Relaxed structures from a DFT study of the Se vacancy at the Zn core of the 30° Shockley partial in ZnSe (F-43m)

They can include metastable forms and reference structures, such as a clean host or a free molecule. Learned potentials proposed many of the starting structures, and made any amorphous part.

The defect in the perfect supercell (Se287Zn288, charge -1), relaxed in r2SCAN:
575
Lattice="20.8208 -19.63 0 20.8208 19.63 0 0 0 16.0279" pbc="T T T"
Se 20.812 -17.185 -0.001
Se 11.571 -10.643 0
Zn 13.884 -9.821 0
Se 13.884 -7.365 0
Zn 9.255 -6.546 0.001
Zn 16.198 -6.544 -0.001
Se 9.252 -4.091 0.001
Zn 4.616 -3.273 0.001
Zn 11.566 -3.27 -0.001
Se 4.621 -0.818 0
Se 11.566 -0.815 -0.001
Se 39.304 -0.831 0.001
Zn 6.935 0.003 -0.001
Zn 41.62 -0.009 -0.001
Se 6.94 2.458 -0.001
Se 16.19 5.74 -0.001
Se 23.135 5.725 0.001
Zn 18.507 6.549 0.002
Se 11.572 9.026 -0.001
Se 18.507 9.001 0.008
Se 25.449 8.995 0.003
Zn 20.821 9.816 0.007
Zn 27.764 9.81 0.001
Se 20.818 12.269 0.009
Se 27.762 12.265 0.003
Zn 16.197 13.086 0.042
Zn 23.131 13.086 0.005
Se 23.121 15.54 0.002
Se 33.568 -4.104 1.937
Zn 29.031 -3.291 1.91
Zn 31.287 -0.1 1.911
Zn 19.663 -16.363 2.004
Se 19.668 -13.907 2.002
Se 26.606 -13.904 2.002
Zn 15.04 -13.099 2
Zn 21.982 -13.086 2.001
Se 15.041 -10.643 2.001
Se 21.988 -10.631 2
Se 28.925 -10.629 2.002
Zn 10.414 -9.821 2.003
Zn 17.355 -9.819 2.001
Zn 24.303 -9.811 1.998
Zn 31.236 -9.798 2.007
Se 10.412 -7.366 2.005
Se 17.357 -7.363 2.001
Se 24.312 -7.356 1.996
Se 31.248 -7.352 1.991
Zn 12.726 -6.545 2.003
Zn 19.671 -6.543 2
Zn 26.629 -6.537 1.991
Zn 33.576 -6.545 2.028
Se 5.777 -4.091 2.005
Se 12.723 -4.09 2.003
Se 19.672 -4.087 1.999
Se 26.681 -4.085 1.964
Zn 8.092 -3.272 2.004
Zn 15.037 -3.27 2.002
Zn 21.988 -3.272 1.995
Zn 35.872 -3.3 2.03
Se 1.145 -0.821 2.002
Se 8.094 -0.817 2.003
Se 15.036 -0.814 2.001
Se 21.981 -0.817 1.997
Se 28.947 -0.838 1.963
Se 35.856 -0.836 1.993
Zn 3.46 -0.003 2.003
Zn 10.407 0.004 2.002
Zn 17.349 0.006 2
Zn 24.295 -0.001 1.991
Zn 38.158 -0.01 2.008
Se 31.253 2.381 1.966
Se 38.172 2.446 2.004
Se 3.466 2.452 2.002
Se 10.409 2.459 2.001
Se 17.347 2.461 2.002
Se 24.292 2.453 1.997
Zn 33.548 3.247 1.992
Zn 5.78 3.272 2.002
Zn 12.721 3.283 2.001
Zn 19.662 3.275 2.001
Zn 26.607 3.268 1.992
Se 12.722 5.738 2
Se 19.662 5.729 2.007
Se 26.607 5.722 2
Se 33.548 5.704 1.998
Zn 8.098 6.549 2.003
Zn 21.976 6.544 2.005
Zn 28.923 6.533 1.998
Zn 15.032 6.566 2.001
Se 15.028 9.023 1.997
Se 21.977 8.998 2.011
Se 28.921 8.988 2.004
Zn 17.35 9.813 2.014
Zn 24.291 9.815 2.007
Se 17.36 12.263 2.031
Se 24.289 12.269 2.01
Zn 19.666 13.088 2.016
Zn 26.603 13.085 2.006
Se 19.638 15.54 1.999
Zn 21.956 16.354 2.004
Zn 32.402 -3.281 3.934
Se 20.821 -17.178 4.008
Zn 23.134 -16.36 4.007
Se 16.199 -13.908 4.006
Se 23.136 -13.905 4.006
Zn 18.512 -13.087 4.005
Zn 25.45 -13.087 4.005
Se 11.572 -10.643 4.005
Se 18.514 -10.633 4.005
Se 25.452 -10.633 4.005
Zn 13.885 -9.82 4.005
Zn 20.829 -9.813 4.003
Zn 27.766 -9.815 4.003
Se 13.885 -7.365 4.006
Se 20.832 -7.358 4.002
Se 27.772 -7.362 4
Zn 30.09 -6.553 3.989
Zn 9.254 -6.546 4.008
Zn 16.199 -6.543 4.005
Zn 23.148 -6.541 3.997
Se 9.249 -4.091 4.009
Se 16.197 -4.088 4.005
Se 23.165 -4.087 3.989
Se 30.094 -4.098 3.972
Se 37.025 -4.096 4.037
Zn 4.616 -3.275 4.009
Zn 11.564 -3.272 4.007
Zn 18.511 -3.268 4.002
Zn 25.49 -3.277 3.964
Se 4.62 -0.82 4.007
Se 11.564 -0.817 4.006
Se 18.506 -0.812 4.005
Se 25.465 -0.823 3.985
Se 32.404 -0.832 3.972
Se 39.327 -0.821 4.01
Zn 6.935 -0.002 4.007
Zn 13.877 0.005 4.005
Zn 20.822 0.002 4
Zn 27.784 -0.015 3.968
Zn 34.716 -0.011 3.991
Se 27.773 2.439 3.986
Se 34.707 2.445 4.002
Se 6.937 2.453 4.006
Se 13.877 2.46 4.005
Se 20.819 2.457 4.005
Zn 30.095 3.235 3.966
Zn 9.251 3.272 4.006
Zn 16.189 3.283 4.005
Zn 23.134 3.272 4.001
Zn 37.018 3.268 4.005
Se 9.253 5.726 4.006
Se 16.186 5.738 4.007
Se 23.133 5.726 4.008
Se 30.085 5.696 3.991
Zn 11.566 6.547 4.007
Zn 18.504 6.545 4.012
Zn 25.448 6.542 4.004
Zn 32.393 6.531 4
Se 11.569 8.999 4.008
Se 18.504 8.998 4.021
Se 25.447 8.996 4.011
Zn 13.883 9.813 4.017
Zn 20.818 9.817 4.015
Zn 27.763 9.811 4.007
Se 13.89 12.262 4.035
Se 20.819 12.27 4.022
Se 27.76 12.265 4.011
Zn 16.2 13.082 4.029
Zn 23.133 13.087 4.015
Se 23.12 15.541 4.01
Zn 18.512 16.356 4.019
Zn 20.818 19.628 4.009
Zn 19.666 -16.36 6.011
Se 19.667 -13.905 6.01
Se 26.605 -13.906 6.01
Zn 15.043 -13.088 6.009
Zn 21.98 -13.087 6.01
Se 15.043 -10.634 6.01
Se 21.982 -10.633 6.009
Se 28.92 -10.634 6.008
Zn 10.416 -9.822 6.009
Zn 17.358 -9.814 6.009
Zn 24.295 -9.816 6.008
Se 10.413 -7.367 6.011
Se 17.359 -7.36 6.008
Se 24.298 -7.362 6.005
Se 31.234 -7.363 6.006
Zn 12.727 -6.545 6.01
Zn 19.674 -6.541 6.006
Zn 26.612 -6.547 6
Zn 33.546 -6.548 6.029
Se 5.771 -4.091 6.017
Se 12.725 -4.09 6.01
Se 19.676 -4.086 6.002
Se 26.616 -4.092 5.989
Se 33.551 -4.094 5.963
Zn 8.087 -3.275 6.013
Zn 15.039 -3.268 6.009
Zn 21.994 -3.273 5.991
Zn 28.927 -3.276 5.968
Zn 35.864 -3.272 6.03
Se 1.153 -0.82 6.014
Se 8.091 -0.82 6.012
Se 15.036 -0.813 6.009
Se 21.986 -0.818 5.999
Se 28.927 -0.823 5.984
Se 35.861 -0.82 6.008
Zn 3.466 -0.002 6.013
Zn 10.405 -0.001 6.011
Zn 17.349 0.01 6.008
Zn 24.301 -0.005 5.988
Zn 31.239 -0.007 5.969
Zn 38.175 -0.002 6.013
Se 24.298 2.45 5.999
Se 31.239 2.445 5.99
Se 3.469 2.452 6.011
Se 10.407 2.454 6.01
Se 17.344 2.467 6.013
Se 38.174 2.452 6.01
Zn 5.782 3.27 6.011
Zn 12.72 3.275 6.011
Zn 19.661 3.276 6.01
Zn 26.613 3.264 5.99
Zn 33.552 3.267 6.002
Se 12.721 5.729 6.012
Se 19.659 5.73 6.018
Se 26.61 5.718 6.002
Se 33.551 5.72 6.007
Zn 8.097 6.543 6.01
Zn 15.035 6.549 6.019
Zn 21.975 6.546 6.013
Zn 28.927 6.529 5.994
Se 15.034 9.002 6.028
Se 21.973 9 6.021
Se 28.924 8.986 6.006
Zn 10.413 9.814 6.011
Zn 17.349 9.816 6.026
Zn 24.288 9.815 6.015
Se 17.35 12.269 6.038
Se 24.286 12.27 6.021
Zn 19.663 13.087 6.028
Zn 26.602 13.084 6.015
Se 19.659 15.54 6.03
Zn 21.973 16.356 6.022
Zn 32.386 -3.27 7.94
Se 20.82 -17.179 8.015
Zn 23.133 -16.361 8.015
Se 16.198 -13.907 8.014
Se 23.136 -13.906 8.014
Zn 18.512 -13.088 8.014
Zn 25.449 -13.088 8.014
Se 11.573 -10.639 8.014
Se 18.513 -10.633 8.014
Se 25.451 -10.634 8.012
Zn 13.887 -9.817 8.014
Zn 20.827 -9.815 8.014
Zn 27.764 -9.818 8.011
Se 13.886 -7.362 8.014
Se 20.829 -7.361 8.012
Se 27.765 -7.363 8.008
Zn 9.255 -6.547 8.015
Zn 16.2 -6.542 8.012
Zn 23.144 -6.546 8.011
Zn 30.076 -6.546 8.004
Se 9.251 -4.092 8.015
Se 16.2 -4.087 8.011
Se 23.139 -4.091 8.003
Se 30.075 -4.09 7.986
Se 37.002 -4.088 8.048
Zn 4.609 -3.276 8.024
Zn 11.565 -3.271 8.014
Zn 18.516 -3.269 8.007
Zn 25.449 -3.273 7.988
Se 4.618 -0.821 8.019
Se 11.565 -0.815 8.015
Se 18.51 -0.813 8.009
Se 25.453 -0.82 7.997
Se 32.389 -0.818 7.987
Se 39.325 -0.822 8.018
Zn 6.933 -0.003 8.016
Zn 13.878 0.007 8.014
Zn 20.826 -0.001 8.004
Zn 27.764 -0.001 7.984
Zn 34.706 0 8.006
Se 6.936 2.452 8.015
Se 13.877 2.463 8.017
Se 20.824 2.454 8.01
Se 27.766 2.451 7.999
Se 34.705 2.451 8.01
Zn 9.25 3.272 8.015
Zn 16.188 3.29 8.02
Zn 23.139 3.269 8.004
Zn 30.078 3.271 7.99
Zn 37.02 3.27 8.013
Se 9.253 5.726 8.014
Se 16.183 5.748 8.034
Se 23.137 5.723 8.012
Se 30.081 5.722 8.005
Zn 11.565 6.547 8.015
Zn 25.453 6.539 8.007
Zn 32.397 6.536 8.013
Zn 18.502 6.551 8.023
Se 11.568 9.001 8.016
Se 18.499 9.005 8.036
Se 25.451 8.993 8.014
Zn 13.881 9.824 8.033
Zn 20.814 9.819 8.027
Zn 27.766 9.807 8.011
Se 13.874 12.28 8.046
Se 20.811 12.273 8.037
Se 27.763 12.262 8.016
Zn 16.192 13.088 8.04
Zn 23.126 13.087 8.026
Se 23.11 15.541 8.037
Zn 18.499 16.353 8.035
Zn 20.817 19.627 8.017
Zn 19.663 -16.362 10.019
Se 19.667 -13.908 10.018
Se 26.604 -13.906 10.018
Zn 15.043 -13.093 10.02
Zn 21.98 -13.089 10.019
Se 15.042 -10.639 10.019
Se 21.984 -10.634 10.018
Se 28.919 -10.631 10.017
Zn 10.415 -9.82 10.018
Zn 17.356 -9.818 10.018
Zn 24.299 -9.817 10.018
Se 10.414 -7.365 10.018
Se 17.356 -7.362 10.017
Se 24.303 -7.362 10.017
Se 31.23 -7.358 10.011
Zn 26.619 -6.55 10.017
Zn 12.728 -6.544 10.017
Zn 19.671 -6.543 10.016
Se 5.778 -4.093 10.022
Se 12.726 -4.089 10.017
Se 19.671 -4.088 10.014
Se 26.594 -4.094 10.001
Se 33.557 -4.099 9.961
Zn 8.093 -3.272 10.019
Zn 15.04 -3.269 10.015
Zn 21.987 -3.273 10.012
Zn 28.889 -3.269 9.97
Se 1.138 -0.824 10.027
Se 8.094 -0.817 10.02
Se 15.038 -0.814 10.016
Se 21.982 -0.819 10.01
Se 28.917 -0.817 9.996
Se 35.855 -0.819 10.014
Zn 3.456 -0.006 10.023
Zn 10.408 0.006 10.018
Zn 17.352 0.006 10.014
Zn 24.295 -0.002 10.004
Zn 31.22 0.026 9.971
Zn 38.169 -0.002 10.018
Se 3.464 2.449 10.021
Se 10.41 2.462 10.02
Se 17.35 2.461 10.018
Se 24.295 2.451 10.009
Se 31.233 2.464 10.003
Se 38.17 2.45 10.019
Zn 5.778 3.27 10.019
Zn 12.722 3.288 10.02
Zn 19.666 3.274 10.014
Zn 26.609 3.268 10.005
Zn 33.557 3.259 10.019
Se 12.722 5.745 10.025
Se 19.665 5.728 10.021
Se 26.609 5.721 10.013
Se 33.551 5.714 10.019
Zn 8.097 6.546 10.017
Zn 21.98 6.542 10.017
Zn 28.924 6.535 10.014
Zn 15.026 6.591 10.039
Se 21.979 8.996 10.024
Se 28.923 8.99 10.017
Zn 10.41 9.818 10.016
Zn 17.338 9.829 10.039
Zn 24.293 9.813 10.019
Se 24.29 12.266 10.024
Zn 19.647 13.094 10.04
Zn 26.605 13.082 10.02
Zn 21.93 16.351 10.041
Zn 33.548 -6.57 10.071
Zn 35.886 -3.268 10.074
Se 15.011 9.055 10.069
Se 17.331 12.283 10.054
Se 19.602 15.545 10.071
Zn 32.154 -3.109 11.6
Se 20.809 -17.19 12.024
Zn 23.124 -16.365 12.024
Se 16.196 -13.92 12.023
Se 23.136 -13.909 12.022
Zn 18.508 -13.096 12.023
Zn 25.45 -13.086 12.023
Se 11.571 -10.641 12.021
Se 18.512 -10.64 12.022
Se 25.46 -10.63 12.022
Zn 13.885 -9.819 12.022
Zn 20.825 -9.818 12.021
Zn 27.774 -9.809 12.027
Se 13.884 -7.364 12.021
Se 20.828 -7.363 12.019
Se 27.788 -7.353 12.023
Zn 30.117 -6.574 12.045
Zn 9.256 -6.545 12.022
Zn 16.198 -6.544 12.02
Zn 23.143 -6.545 12.019
Se 9.253 -4.09 12.022
Se 16.198 -4.089 12.019
Se 23.147 -4.09 12.017
Se 30.035 -4.101 12
Zn 4.615 -3.274 12.024
Zn 11.567 -3.27 12.02
Zn 18.512 -3.27 12.018
Zn 25.462 -3.271 12.021
Se 4.621 -0.819 12.024
Se 11.566 -0.814 12.021
Se 18.509 -0.815 12.017
Se 25.452 -0.819 12.01
Se 32.386 -0.78 12.001
Se 39.292 -0.837 12.031
Zn 6.935 0.003 12.022
Zn 13.88 0.007 12.019
Zn 20.823 0 12.014
Zn 27.763 -0.002 12.007
Zn 34.745 -0.033 12.048
Zn 41.612 -0.016 12.03
Se 27.764 2.45 12.011
Se 34.703 2.424 12.025
Se 6.941 2.459 12.022
Se 13.88 2.463 12.021
Se 20.823 2.454 12.017
Zn 9.254 3.286 12.023
Zn 16.192 3.286 12.02
Zn 23.137 3.271 12.014
Zn 30.079 3.257 12.022
Zn 37.014 3.254 12.029
Se 9.26 5.744 12.023
Se 16.191 5.742 12.026
Se 23.137 5.724 12.02
Se 30.08 5.712 12.02
Zn 25.451 6.541 12.017
Zn 32.393 6.534 12.021
Zn 11.57 6.578 12.028
Zn 18.508 6.55 12.025
Se 11.572 9.039 12.029
Se 18.506 9.003 12.032
Se 25.451 8.994 12.023
Zn 20.821 9.816 12.027
Zn 27.765 9.81 12.021
Se 20.816 12.268 12.034
Se 27.764 12.265 12.024
Zn 16.153 13.116 12.039
Zn 23.13 13.084 12.028
Se 23.12 15.538 12.028
Zn 13.855 9.937 12.079
Zn 18.385 16.341 12.081
Se 36.852 -4.075 12.163
Se 13.812 12.418 12.159
Zn 19.632 -16.394 14.025
Se 19.656 -13.931 14.025
Se 26.623 -13.886 14.024
Zn 15.04 -13.097 14.025
Zn 21.97 -13.099 14.024
Se 15.041 -10.642 14.025
Se 21.982 -10.641 14.023
Se 28.971 -10.58 14.024
Zn 10.414 -9.82 14.025
Zn 17.354 -9.819 14.024
Zn 24.296 -9.817 14.024
Zn 31.289 -9.698 14.03
Se 10.413 -7.365 14.026
Se 17.356 -7.364 14.024
Se 24.305 -7.361 14.021
Se 31.377 -7.22 14.031
Zn 12.727 -6.545 14.025
Zn 19.67 -6.544 14.023
Zn 26.621 -6.544 14.025
Se 5.778 -4.091 14.027
Se 12.725 -4.09 14.024
Se 19.671 -4.089 14.021
Se 26.637 -4.088 14.018
Zn 8.093 -3.271 14.025
Zn 15.039 -3.269 14.023
Zn 21.986 -3.273 14.02
Se 35.775 -1.004 14.034
Se 1.145 -0.822 14.027
Se 8.095 -0.816 14.025
Se 15.037 -0.814 14.022
Se 21.98 -0.818 14.018
Se 28.921 -0.821 14.009
Zn 38.082 -0.094 14.032
Zn 3.461 0.001 14.026
Zn 10.408 0.006 14.024
Zn 17.35 0.006 14.021
Zn 24.294 -0.001 14.016
Se 31.241 2.421 14.019
Se 38.141 2.385 14.026
Se 3.472 2.457 14.025
Se 10.41 2.462 14.024
Se 17.349 2.462 14.023
Se 24.293 2.453 14.018
Zn 5.786 3.286 14.024
Zn 12.723 3.286 14.023
Zn 19.664 3.274 14.021
Zn 26.606 3.269 14.017
Zn 33.55 3.253 14.027
Se 12.724 5.743 14.025
Se 19.665 5.728 14.027
Se 26.607 5.722 14.021
Se 33.548 5.709 14.023
Zn 21.979 6.544 14.024
Zn 28.923 6.534 14.023
Zn 8.117 6.587 14.024
Zn 15.034 6.572 14.025
Se 15.035 9.029 14.031
Se 21.979 8.997 14.03
Se 28.922 8.989 14.025
Zn 17.353 9.834 14.035
Zn 24.292 9.813 14.027
Se 17.337 12.28 14.039
Se 24.291 12.267 14.03
Zn 19.648 13.079 14.037
Zn 26.605 13.084 14.027
Se 19.636 15.533 14.033
Zn 21.953 16.354 14.028
Zn 28.954 -3.27 14.066
Zn 31.241 -0.036 14.066
Zn 33.629 -5.944 14.188
Zn 35.321 -3.554 14.197
Zn 32.823 -3.577 15.612
Se 30.282 -4.077 15.946
Se 32.445 -1.016 15.947
Zn 23.127 -16.361 16.026
Se 16.195 -13.925 16.025
Se 23.138 -13.906 16.026
Zn 18.507 -13.097 16.026
Zn 25.453 -13.082 16.025
Se 18.512 -10.641 16.026
Se 25.465 -10.626 16.024
Zn 20.826 -9.818 16.025
Zn 27.781 -9.803 16.022
Se 20.83 -7.362 16.025
Se 27.795 -7.349 16.019
Zn 23.145 -6.544 16.023
Zn 30.103 -6.515 15.995
Se 16.197 -4.089 16.026
Se 23.152 -4.089 16.021
Se 36.959 -4.103 16.024
Zn 18.511 -3.27 16.025
Zn 25.469 -3.277 16.019
Se 18.507 -0.814 16.025
Se 25.453 -0.821 16.016
Zn 13.879 0.006 16.025
Zn 20.822 0.001 16.022
Zn 27.765 -0.003 16.013
Zn 34.685 -0.037 15.997
Se 27.766 2.449 16.018
Se 34.702 2.417 16.022
Se 13.879 2.462 16.026
Se 20.82 2.455 16.025
Zn 37.011 3.248 16.024
Zn 9.253 3.283 16.026
Zn 16.191 3.285 16.026
Zn 23.134 3.272 16.022
Zn 30.086 3.252 16.021
Se 9.258 5.74 16.026
Se 30.081 5.708 16.024
Zn 25.449 6.542 16.026
Zn 32.392 6.532 16.026
Zn 11.568 6.569 16.025
Zn 13.872 9.869 16.016
Se 13.874 12.329 16.02
Zn 18.457 16.349 16.019
